ScAgGe in P-62m by SevenNet-l3i5 (machine-learned potential) -> formation enthalpy -0.58 eV per atom
W4MoC5 in P-6m2, Nb substituting for W (site 1 of 2), 1 in 16 by GGA-PBEsol -> DOS within ~0.4 eV of EF 0.212 states/eV per atom